formula	symmetry	method	Fermi-level density of states [per eV per atom]
orthorhombic MgCr6Ge6	Amm2, orthorhombic	r²SCAN	0.25
LaNi4Al8	I4/mmm	r²SCAN	0.37
tetragonal SrMgRh2Ge2	P4mm, tetragonal	r²SCAN	0.38
monoclinic Cu2Zn6Al	C2/m, monoclinic	r²SCAN	0.27
orthorhombic Y2Au3Al	Fmmm, orthorhombic	r²SCAN	0.62
tetragonal WIr5Ga4	P4/mmm, tetragonal	r²SCAN	0.34
tetragonal MgIn8	I4/mmm, tetragonal	r²SCAN	0.34
monoclinic Pd8Pt2Bi	C2/m, monoclinic	r²SCAN	1.10
orthorhombic Y2Cu2Zn	Immm, orthorhombic	r²SCAN	0.65
orthorhombic V3Rh2Pt3	Immm, orthorhombic	r²SCAN	0.65
tetragonal YAu2Sb	I4/mmm, tetragonal	r²SCAN	0.35
orthorhombic TmNiGa	Pnma, orthorhombic	r²SCAN	0.54
tetragonal MnFe4Ir15	P4/mmm, tetragonal	r²SCAN	0.78
rhombohedral Sc3TiCo8	R3m, rhombohedral	r²SCAN	0.97
orthorhombic Zr3PtP	Cmcm, orthorhombic	r²SCAN	0.46
tetragonal VCrMn2	P4/mmm, tetragonal	r²SCAN	0.34